| crystal | space group | case | theory | remark | result |
|---|---|---|---|---|---|
| amorphous InGaZnO4 | - | O atom (neighbours Ga at 1.85 Å (which has 4 O), In at 2.12 Å (5 O), In at 2.15 Å (5 O); 3.6 Å from the defect) at an O vacancy (charge 0; the missing O was bonded to 3 In and 1 Ga; nearest metals Ga at 1.4 Å, In at 1.9 Å, In at 2.2 Å, In at 2.6 Å and Ga at 3.4 Å), 1 eV broadening, energy scale calibrated to ZnO's measured peak | LAK with a full core hole on r2SCAN geometries | not checked against measurements; a learned potential made the glass | O K-edge absorption intensity at the top of peak 1 of 2 (as a cross section) 0.98 Mb; O K-edge XAS intensity at the top of peak 2 of 2 (as a cross section) 0.84 Mb |
| gaseous La(iPr-fmd)3 | - | iPr-fmd: N,N'-diisopropylformamidinato | PBE0-D3(BJ) | - | molecular dipole moment 0.01 D; energy of the highest occupied molecular orbital -5.71 eV; calculated HOMO-LUMO energy gap 5.50 eV; E_ZPVE 1694.4 kJ mol⁻¹; standard absolute molar entropy, 298 K 937 J/(mol K); harmonic IR peak position of the most intense band 1632 1/cm |
| bare copper(111) | - | reaction [C5H7N2]* + Ru(tmm)(CO)3 → [C5H7N2]Ru(tmm)(CO)2* + CO (Ru(tmm)(CO)3 = tricarbonyl(trimethylenemethane)ruthenium) at a full inhibitor layer of 1,3-dimethylimidazol-2-ylidene (bound by IMe → C5H7N2* + ½ H2; 3.4 per nm²), supercell area of 1.48 nm² | rev-vdW-DF2//r2SCAN+rVV10 | not checked against measurements; from a constrained structure, not a true saddle | ΔE_TS (vs. separated reactants) 3.81 eV; ΔE‡ (from the adsorbed state) 4.18 eV |
| SiCl(a) → Cl(a) + Si(a) on the TaSi2(10-12) surface terminated by Si | - | - | r2SCAN+rVV10//rev-vdW-DF2 | the same calculation in rev-vdW-DF2 missed its lab check; DFT didn't follow the whole path | energy barrier for the surface reaction from the adsorbed initial state 0.84 eV |
| hydroxylated α-cristobalite SiO2(101) (single silanols, 4.9 OH/nm²) | - | C atom (in C9H24HfN3; bonded to 3 H and N; one of 3 alike) of the adsorbed product of the step O-H* + Hf(NEtMe)4 → O-Hf(NEtMe)3* + HNEtMe, adsorbed at an areal density of 0.61/nm² | HSE06 ΔSCF on r2SCAN+rVV10 geometries | not checked against measurements; the product may have lower forms | XPS chemical shift of C 1s referenced to C bonded to 3 H and one N in TEMAHf vapor -0.18 eV |
| rutile tin(IV) oxide | - | As(O) center | HSE06 hybrid DFT | - | nearest-neighbour distance d_NN of As (neighbour: O), charge +5 1.77 Å; displacement of As from the lattice site in charge state +5 1.56 Å; nearest-neighbour distance d_NN of As (neighbour: O), charge +3 1.82 Å; displacement of As from the lattice site in charge state +3 1.29 Å; nearest-neighbour distance d_NN of As (neighbour: O), charge +1 1.88 Å; displacement of As from the lattice site in charge state +1 0.87 Å |
| bare Ru(0001) | - | reaction [C2H3O2]* + HfCl4 → Cl* + [C2H3O2]HfCl3* at a full inhibitor layer of acetic acid (bound by AcOH → C2H3O2* + ½ H2; 7.6 per nm²), 1.57 nm² cell, gas at 10 Pa | transition-state theory on r2SCAN+rVV10 | not checked against measurements; with estimated vibrations | Arrhenius activation energy of the surface reaction starting from the adsorbed state at 250 °C 1.37 eV; log10(A / s⁻¹) for the reaction from the adsorbed state at 250 °C 12.0; lg(k/s⁻¹) for the reaction starting from the adsorbed state, 250 °C -1.2; log10 of the reaction probability at 250 °C -15.2 |
| N-adsorbed Mo(100) (θ = 1.3 N/nm², initially adsorbate-free surface) | - | cell area 0.79 nm² | r2SCAN+rVV10 | r2SCAN+rVV10's magnetism here may be an artefact; this method missed its lab check on level shifts | electronic work function 3.94 eV; modification-induced work function change, ΔΦ -0.21 eV |
| gas-phase dissociative electron attachment e⁻ + NEtMe2 → NMe2⁻ + C2H5 | - | parent molecule: ethyldimethylamine | B2GP-PLYP-D3(BJ)//ωB97X-D3(BJ) | not checked against measurements | thermochemical reaction threshold ΔE(0 K) 2.72 eV |
| hydroxylated tetragonal SrTiO3(001), SrO-ended, with 3.3 OH that bridge two Sr and 3.3 lattice OH per nm² | - | band of the bend of OH bonded to two Sr and Ti (the higher in wavenumber of 2 such; 4 modes per cell), simulation cell of 1.2 nm² | rev-vdW-DF2 | such values missed their lab check in r2SCAN+rVV10; the real surface's full reconstruction is left out | harmonic vibrational frequency (intensity-weighted average) 1164 1/cm |
| gaseous CCl3Br | - | name: bromotrichloromethane | PBE0-D3(BJ)//ωB97X-D3(BJ) | - | vertical ionisation energy (VIE) 10.58 eV |
| amorphous SiCN:H with a hydrogen content of 39 at.% (simulation cell Si36N22C28H54) | - | reaction Si-CH3 + HCl → Si-Cl + CH4 of one molecule with one Si-CH3 bond, 3 typical bonds, averaged | rev-vdW-DF2 on r2SCAN+rVV10 geometries | the same calculation in r2SCAN+rVV10 missed its lab check on reaction energies; the glass is a bond-switching model; many such bonds gave no path | ΔE_rxn (vs. free molecule + empty glass, by-product removed to the gas phase, negative = favourable) -1.23 eV |
| porous OSG (SiCOH) network of composition Si27C18O45H54 with three Si atoms for every two methyl groups | - | reaction Si-O + HBr → Si-Br + H-O of one molecule with one Si-O bond, single typical site: bond length 1.62 Å, Si under attack with 3 O and 1 C neighbors, departing O with 2 Si neighbors and a bond angle of 141° | PBE0-D3(BJ) on r2SCAN+rVV10 geometries | barely checked against measurements; the glass is a bond-switching model; probably about 0.2 eV too low, to judge by coupled cluster on molecules | E(TS) − E(free molecule) − E(empty glass) 1.07 eV; energy barrier relative to the most stable pre-reaction complex at the bond 1.44 eV |
| inverse spinel dizinc stannate | P4122 | H(O) center, at the 8d position surrounded by 3 Zn and 1 Sn atoms at 2.04 Å on average | HSE06 hybrid DFT | - | nearest-neighbour distance d_NN of H (neighbour: Sn), charge +1 1.96 Å; displacement of H from the lattice site in charge state +1 0.23 Å |
| Si(100)-(2×1), with one Cl on each dimer atom | - | C atom (bonded to 2 N, and to Si of the surface) of intact adsorbed 1,3-dimethylimidazol-2-ylidene, coverage 0.85 per nm² | HSE06 ΔSCF on r2SCAN+rVV10 geometries | a bond of the surface opens; less sure, as electrons probably drifted into a level that the hole pulls down | C 1s core ionization energy (relative to the vacuum level of the surface with no adsorbate, calibrated using one experimental peak) 292.33 eV |
| the aqueous cleavage of the Si-N bond of Si(NHSiH3)2F-NHSiH3 (a cluster model of silicon nitride) by water (helped by H2SO4) | - | 3 further explicit waters, etchant at 1 mol/L, its parts already together, associative path | r2SCAN-D4/SMD//B3LYP-D4 | this method missed its lab check; the change with temperature is unreliable; ωB97M-V's Si-N barriers are far below those from measured etch rates | per-bond log10 TST rate (rate in s⁻¹) for 1 M preassociated etchant at T = 80 °C 3.7; per-bond log10 TST rate (rate in s⁻¹) for 1 M preassociated etchant at T = 160 °C 4.7 |
| AlN (wurtzite), Zn content 8.33% and Si content 8.33% of cation sites | - | (0001)-oriented film at 0% epitaxial strain, biaxial, one Al40Zn4Si4N48 special quasirandom structure, uniform switching through the hexagonal layered (h-BN-type) phase | r2SCAN meta-GGA | the same calculation in r2SCAN+rVV10 missed its lab check; real films switch at far lower fields | theoretical intrinsic coercivity from the steepest slope of the polarization-reversal path, forward 39.1 MV/cm; E_c (intrinsic, max. path slope, backward) 39.9 MV/cm |
| MoO(OH)Cl2* dissociation to MoOCl2* + OH* on β-Mo2N(001) (Mo/N termination) | - | - | r2SCAN+rVV10//rev-vdW-DF2 | this method puts whole depositions too far uphill | reaction energy with each species adsorbed separately 0.92 eV |
| initially clean Ge(100)-p(2×2) with buckled dimers after adsorption of 4.7 Cl atoms per nm² | - | cell area 1.28 nm² | HSE06//r2SCAN+rVV10 | r2SCAN+rVV10 missed its lab check on level shifts | E_vac(modified) − E_vac(unmodified), each relative to the potential deep in the slab 1.28 eV |
| amorphous In-Zn-O with In:Zn = 2:1 | - | O atom (bonded to 3 In and 1 Zn; 2.97 Å from the defect) at an O vacancy (charge +2; the missing O was bonded to 3 In; nearest metals In at 2.2 Å, In at 2.4 Å, In at 2.6 Å, In at 3.2 Å and Zn at 3.3 Å) | r2SCAN meta-GGA | not checked against measurements; a learned potential made the glass; without the cell's charged background, about 0.2 eV higher per unit of positive charge; with the core hole its sign may differ | initial-state O 1s core-level shift (CLS) from the mean O binding energy in the defect-free film 0.00 eV; initial-state O 1s core-level shift (CLS) from the same atom's binding energy in the pristine structure 0.17 eV |
| amorphous HfO2 with 6.7 OH per nm² | - | reaction C5HF6O2* + H* → Hhfac at a full inhibitor layer of hexafluoroacetylacetone (enol) (bound by Hhfac + OH* → C5HO2F6* + H2O; 2.5 per nm²), 1.19 nm² cell | r2SCAN+rVV10 | one patch of a glass that a learned potential made | q_Bader of the reacting H atom at the transition state 0.68 e |
| β-Ga2O3 | C2/m | interstitial N, charge 0, spin 1/2, about C1 symmetry, nucleus: O with 3 Ga at 1.83 to 1.95 Å, 2.74 Å from the atom with the most spin | HSE06 hybrid DFT | - | isotropic part of the ¹⁷O hyperfine tensor -8.37 MHz; anisotropic ¹⁷O hyperfine coupling constant b (A∥ = a + 2b) -2.19 MHz; C_Q(¹⁷O) 6.65 MHz; quadrupolar asymmetry parameter η_Q 0.08; spin density integrated over the atom's Voronoi cell 0.012 electrons; PAW-sphere s spin population of the atom 0.001 electrons |
| N-transfer step from adsorbed NCCN to the Ir(111) surface, NCCN* → CCN* + N* | - | - | harmonic transition-state theory on optB88-vdW//rev-vdW-DF2 | the same calculation in rev-vdW-DF2 missed its lab check on barriers | log10 of the rate constant of the forward reaction in s⁻¹ at 200 °C 3.7; log10 of the rate constant of the forward reaction in s⁻¹ at 300 °C 5.3; log10 of the rate constant of the forward reaction in s⁻¹ at 400 °C 6.5; lg(k_rev/s⁻¹) at 300 °C, site-normalised, unit coverages -4.0 |
| amorphous In-Ga-Zn oxide (In:Ga:Zn = 1:3:6) | - | Zn atom (neighbours O at 1.90, 1.93, 1.99 and 2.06 Å; nearest metal Ga at 2.71 Å; 4.25 Å from the defect) at an O vacancy (charge +1; the missing O was bonded to 2 Ga and 2 Zn; nearest metals Ga at 1.9 Å, Zn at 2.4 Å, Zn at 2.4 Å, Ga at 2.7 Å and Ga at 3.5 Å) | HSE06 on r2SCAN geometries | not checked against measurements; a learned potential made the glass; the isotropic part lacks core polarization; this form is never the stable one in HSE06 | A_iso(⁶⁷Zn) 5.1 MHz; ⁶⁷Zn hyperfine tensor eigenvalue closest to zero 4.6 MHz; intermediate-magnitude principal value of the ⁶⁷Zn hyperfine tensor 4.8 MHz; principal value of A(⁶⁷Zn) with the largest magnitude 5.9 MHz |